Calculated properties

glassy InGaZnO4, Ga atom (bonded to 4 O; to 5 O without the defect; 3.53 Å from the defect) at an O vacancy holding two H (charge +2; as one H on metal and a hydroxyl; the missing O was bonded to 3 In and 1 Zn; nearest metals Zn at 1.7 Å, In at 2.2 Å, In at 2.3 Å, In at 2.5 Å and Zn at 3.0 Å)
functional: DFT (r2SCAN)
remark: not checked against measurements; a learned potential made the glass; without the cell's charged background, about 0.2 eV higher per unit of positive charge; with the core hole its sign may differ
initial-state gallium 1s core-electron binding energy minus its mean value in the film without defects: 0.39 eV
ΔEB(Ga 1s, initial state) with respect to the same site in the defect-free cell: 0.28 eV